BaCuSb (space group P63/mmc), r2SCAN structure
functional: r²SCAN with spin–orbit coupling
remark: without dispersion, so weakly bound layers or chains may lie too far apart; its Fermi surface is small, so slight doping could change this greatly; it has a gap, or nearly one, in some functional, so may be no metal
ballistic conductance per unit area across the (0001) plane: 0.0148 ×10¹⁵ S/m²
ballistic conductance per unit area across the (10-10) plane: 0.0248 ×10¹⁵ S/m²
ballistic conductance per unit area across the (11-20) plane: 0.0249 ×10¹⁵ S/m²
ballistic conductance per unit area across the (10-11) plane: 0.0237 ×10¹⁵ S/m²

monoclinic ZrO₂ (space group No. 14), migration of the N interstitial, path: the lowest for long-range travel within one plane, charge +3
functional: DFT-PBEsol
remark: not checked against measurements
barrier height for migration: 1.82 eV
activation volume for migration (positive when the barrier increases with pressure): 5.0 Å³
∂Em/∂ε_biax in the (001) plane, tensile strain positive: -103 meV/%
dE_m/dε (uniaxial stress ∥ [100], tensile ε > 0): -31 meV/%

diamond cubic Si (space group No. 227), Feᵢ-Al(Si) pair, charge 0, spin 3/2, about Cs symmetry, nucleus: Si with 4 Si at 2.35 to 2.39 Å and 1 Fe at 2.80 Å, 2.8 Å from the atom with the most spin
functional: DD-PBE0 on HSE06 geometries
net unpaired spin inside the atomic Voronoi polyhedron: -0.012 electrons

CO on Si-terminated t-WSi₂(112), A = 1.24 nm²
functional: RPBE//rev-vdW-DF2
remark: not checked against measurements; the surface itself rearranges; at best metastable in rev-vdW-DF2; lies above a mixture of thinner and denser layers in rev-vdW-DF2
coverage-averaged adsorption energy at 9.6/nm², per adsorbate, negative when stable: -0.18 eV

amorphous In-Zn oxide (In:Zn = 1:5), H atom (of a hydroxyl; nearest O at 0.970 and 2.47 Å; its O has Zn at 2.06 Å (which has 4 O), Zn at 2.07 Å (4 O), Zn at 2.09 Å (4 O)) at interstitial H (charge +1; as a hydroxyl; nearest metals Zn at 2.4 Å, Zn at 2.5 Å, Zn at 2.5 Å, Zn at 2.6 Å and Zn at 2.7 Å)
functional: DFT-r2SCAN
remark: such values missed their lab check, which had only other elements; a learned potential made the glass; includes a lasting rearrangement of the glass
C_Q(²H): 0.293 MHz
electric-field-gradient (EFG) asymmetry η: 0.04

Al(CH₃)₂F/W(110) adsorption system
functional: rev-vdW-DF2
remark: this method missed its lab check; a bond is so stretched that an adsorbate may be little more than its pieces; some starts fell apart, so it may be short-lived
chemisorption or physisorption energy (negative if bound): -1.97 eV
energy of formation from Al(s), CH₄(g), HF(g) and H₂(g): -2.07 eV

amorphous SiO2 with 4.1 OH per nm², Mo(CO)6 adsorbed on a full inhibitor layer of HCOOH (bound by HCOOH + OH* → CHO2* + H2O; 4.1 per nm²), less one molecule per cell,, 1.45 nm² cell, gas at 10 Pa
functional: transition-state theory on ωB97M-V//r²SCAN+rVV10
remark: not checked against measurements; one patch of a glass that a learned potential made; the slab has a lower form; with estimated vibrations
log₁₀ of the equilibrium fractional surface coverage of the undissociated molecule at 250 °C, reactions excluded: -4.2

gaseous As(NH2)3, name: triaminoarsine
functional: ωB97M-V//ωB97X-D3(BJ)
remark: not checked against measurements
vertical ionization energy: 8.86 eV
ionization energy (adiabatic): 8.11 eV

amorphous form of InGaZnO₄, Zn atom (bonded to 4 O; 3.24 Å from the defect) at an O vacancy (charge 0; the missing O was bonded to 2 In, 1 Ga and 1 Zn; nearest metals In at 2.0 Å, In at 2.1 Å, Ga at 2.4 Å, Zn at 2.4 Å and In at 3.2 Å)
functional: LAK on r²SCAN geometries
remark: such values missed their lab check; a learned potential made the glass
zinc-67 quadrupolar coupling C_Q: 19.3 MHz

adsorption system of BCl₃ on hydroxylated Al₂O₃(0001) (α phase), 15.3 bridging OH nm^-2, adsorbed without dissociation, 0.73/nm²
functional: ωB97M-V//r²SCAN+rVV10
remark: not checked against measurements; a bond of the surface opens
E_slab+ads − E_slab − E_ads,free: -1.53 eV

V_S in free-standing monolayer 1T-PtS₂
functional: r²SCAN+rVV10
remark: such values missed their lab check
(2-/-) charge transition level above the VBM: 2.76 eV
(2-/-) charge transition level below the CBM: -0.70 eV
CTL (-1/-2) w.r.t. vacuum: -3.92 eV

neutral Co atom interacting with a neutral Kr atom in vacuum, lowest-lying state found, rV(r)/(Z_1Z_2) in atomic units
functional: scalar-relativistic r²SCAN
remark: not checked against measurements; r2SCAN's free Co atom has a configuration that isn't the lowest in CCSD(T)
screening function at r = 1.5 Å: 0.00125
screening function at r = 1.6 Å: 0.000855
screening function at r = 1.8 Å: 0.000406
screening function at r = 2 Å: 0.000192
screening function at r = 2.2 Å: 7.76e-05
screening function at r = 2.4 Å: 2.76e-05